Simulation summary

PBEsol+D3(BJ) predicts that Mg2PbSiP4 [I-4] has an E_form of -0.18 eV per atom.
PBEsol predicts that the Al2MoO6(001) surface [P4_2/mnm] (4.3 Å film) has an E_surf of 1.89 J m⁻².
HSE06 predicts that Cu_Sn in Pb6Sn2S7Se [Pmmm] (1 in 4) has a calculated largest energy gap near the Fermi level of 0.642 eV and a calculated highest occupied to lowest unoccupied eigenvalue gap of 0.000 eV.
r2SCAN+rVV10 predicts that the (100) surface of Mg2HgZn2Te5 [Imm2] (8.9 Å film) has an E_vac − E_CBM of 3.48 eV.
HSE06+D3(BJ) predicts that TaSe2 [C2/m] has an E_form of -0.92 eV per atom.
SevenNet-l3i5 (machine-learned potential) gives MgNi4Ag4 [I4/mmm] a second-order elastic constant C44 of 54.35 GPa, a maximum zone-centre vibrational frequency of the computational cell of 280.3 cm⁻¹, a ν (Hill average) of 0.366, a polycrystalline longitudinal sound velocity of 4.377 km/s, a shear sound speed (polycrystalline) of 2.014 km/s and a Debye temperature (elastic) of 274.0 K.
HSE06 predicts that Ti_Al (site 3 of 7) in ordered Ga0.125Al0.875Sb [P3m1] (1 in 21) has a calculated highest occupied to lowest unoccupied eigenvalue gap of 0.478 eV, a net μ_spin per cell of 1 μB and a maximum atom-resolved spin moment of 0.939 μB.
r2SCAN gives a neutral Mo vacancy (site 3 of 3) in WMo5N6 [R32] (48-atom cell, from the pure elements) a ΔEf of -1.22 eV.
MACE-MPA-0 (machine-learned potential) predicts that CaTaN2 [R-3m] has a mean atomic volume of 12.2 Å³/atom.
PET-MAD-S 1.6 (machine-learned potential) predicts that YSc5N6 [P2/m] has a mean atomic volume of 11.8 Å³/atom.
DD-RSH-CAM+SOC predicts that a neutral O vacancy (site 1 of 2) in BaSrW2O8 [I-4m2] (36-atom cell) has a calculated largest energy gap near the Fermi level of 5.112 eV and a calculated highest occupied to lowest unoccupied eigenvalue gap of 5.112 eV.
PBEsol+D3(BJ) predicts that the (111) face of diamond (C) (10.3 Å film, hydrogen-capped) has an IP of 3.44 eV.
HSE06 gives W_Mo (site 2 of 2) in Mo2Ir5Pt [Amm2] (1 in 8) (remark: doubtful: it includes the strain energy of another functional's geometry) a ΔE_sub of -0.11 eV.
PBEsol gives SrCuBiSe3 [P2_1/m] (remark: without LO-TO splitting) a highest-frequency Γ mode without LO–TO splitting of 182 cm⁻¹.
EAM (force field) gives PtPd4Cu4 [I4/mmm] a bulk modulus B0 of 152 GPa.
PBEsol gives the Pt2AgGa2(100) surface [P4/mbm] (11.1 Å film) a workfunction of 5.02 eV.